* AlTi (P-6m2), biaxially strained by -1% in the (0001) plane: DFT-PBEsol ε⊥ (normal to the (0001) plane) 0.564 %